DFT results

crystal; symmetry; functional; result
Cu2Ag2AuZn2; C2/m; r²SCAN; "field gradient Vzz (Cu) -0.36 ×10²¹ V/m²; field gradient's asymmetry (Cu) 0.57; quadrupole coupling size (Cu) 1.91 MHz; highest NQR line (Cu) 1.01 MHz; field gradient Vzz (Ag) 3.27 ×10²¹ V/m²; field gradient's asymmetry (Ag) 0.25"
NaAuTe2; P2_1/c; r²SCAN+rVV10; "field gradient Vzz (Na) 0.93 ×10²¹ V/m²; field gradient's asymmetry (Na) 0.55; quadrupole coupling size (Na) 2.34 MHz; highest NQR line (Na) 1.23 MHz"
Cu8Si; I4/mmm; r²SCAN; "field gradient Vzz (Si) -0.07 ×10²¹ V/m²; field gradient's asymmetry (Si) 0.00"
Sr2NpO2N2; I4/mmm; r²SCAN; "field gradient Vzz (Sr) -8.55 ×10²¹ V/m²; field gradient's asymmetry (Sr) 0.00; quadrupole coupling size (Sr) 63.1 MHz; highest NQR line (Sr) 10.5 MHz; field gradient Vzz (O) -1.27 ×10²¹ V/m²; field gradient's asymmetry (O) 0.00"
Ni2NbSn; P6_3/mmc; r²SCAN; "field gradient Vzz (Ni) 0.01 ×10²¹ V/m²; field gradient Vzz (Nb) -6.30 ×10²¹ V/m²; field gradient's asymmetry (Nb) 0.00; quadrupole coupling size (Nb) 48.7 MHz; highest NQR line (Nb) 8.12 MHz; field gradient Vzz (Sn) 12.9 ×10²¹ V/m²"
CsFeAlH6; P312; r²SCAN; "field gradient Vzz (Al) 3.75 ×10²¹ V/m²; field gradient's asymmetry (Al) 0.00; quadrupole coupling size (Al) 13.3 MHz; highest NQR line (Al) 3.99 MHz; field gradient Vzz (H) 0.88 ×10²¹ V/m²; field gradient's asymmetry (H) 0.89"
Cu3NbTe2S2; Cmm2; r²SCAN; "field gradient Vzz (Nb) 2.11 ×10²¹ V/m²; field gradient's asymmetry (Nb) 0.35; quadrupole coupling size (Nb) 16.3 MHz; highest NQR line (Nb) 2.69 MHz; field gradient Vzz (Te) -8.58 ×10²¹ V/m²; field gradient's asymmetry (Te) 0.31"
V3NiIr2; Cmmm; r²SCAN; "field gradient Vzz (Ni) 0.37 ×10²¹ V/m²; field gradient's asymmetry (Ni) 0.23; quadrupole coupling size (Ni) 1.45 MHz; highest NQR line (Ni) 0.732 MHz"
ScHf3Fe8; R3m; r²SCAN; "field gradient Vzz (Sc) 0.05 ×10²¹ V/m²; field gradient's asymmetry (Sc) 0.00; quadrupole coupling size (Sc) 0.266 MHz; highest NQR line (Sc) 0.057 MHz"
SrLa2Mn3O9; P-3c1; r²SCAN+U; "field gradient Vzz (Sr) 3.68 ×10²¹ V/m²; field gradient's asymmetry (Sr) 0.00; quadrupole coupling size (Sr) 27.2 MHz; highest NQR line (Sr) 4.53 MHz; field gradient Vzz (La) 3.36 ×10²¹ V/m²; field gradient's asymmetry (La) 0.00"
SrMgGe; P4/nmm; r²SCAN; "field gradient Vzz (Sr) 2.48 ×10²¹ V/m²; field gradient's asymmetry (Sr) 0.00; quadrupole coupling size (Sr) 18.3 MHz; highest NQR line (Sr) 3.04 MHz; field gradient Vzz (Mg) -0.04 ×10²¹ V/m²; field gradient Vzz (Ge) 3.58 ×10²¹ V/m²"
Zn2WO4; C2/c; r²SCAN+U; "field gradient Vzz (Zn) -10.6 ×10²¹ V/m²; field gradient's asymmetry (Zn) 0.30; quadrupole coupling size (Zn) 31.2 MHz; highest NQR line (Zn) 9.18 MHz; field gradient Vzz (W) 17.5 ×10²¹ V/m²; field gradient's asymmetry (W) 0.93"
LaNiRhGaAs; P4/nmm; r²SCAN; "field gradient Vzz (La) 4.26 ×10²¹ V/m²; field gradient's asymmetry (La) 0.00; quadrupole coupling size (La) 21.2 MHz; highest NQR line (La) 4.55 MHz; field gradient Vzz (Ni) 1.60 ×10²¹ V/m²; field gradient's asymmetry (Ni) 0.00"
Ba6Te3Se2S; C2/m; r²SCAN+rVV10; "field gradient Vzz (Se) -1.46 ×10²¹ V/m²; field gradient's asymmetry (Se) 0.31; field gradient Vzz (S) -0.62 ×10²¹ V/m²; field gradient's asymmetry (S) 0.74; quadrupole coupling size (S) 1.04 MHz; highest NQR line (S) 0.563 MHz"
strontium zirconium selenide; Pnma; r²SCAN+rVV10; "field gradient Vzz (Sr) 1.08 ×10²¹ V/m²; field gradient's asymmetry (Sr) 0.57; quadrupole coupling size (Sr) 7.93 MHz; highest NQR line (Sr) 1.29 MHz; field gradient Vzz (Zr) -3.80 ×10²¹ V/m²; field gradient's asymmetry (Zr) 0.45"
RbNaFe2I8; P-3; r²SCAN+U+rVV10; "field gradient Vzz (Rb) -0.074 ×10²¹ V/m²; field gradient's asymmetry (Rb) 0.87; quadrupole coupling size (Rb) 0.240 MHz; highest NQR line (Rb) 0.134 MHz; field gradient Vzz (Na) -0.093 ×10²¹ V/m²; field gradient's asymmetry (Na) 0.10"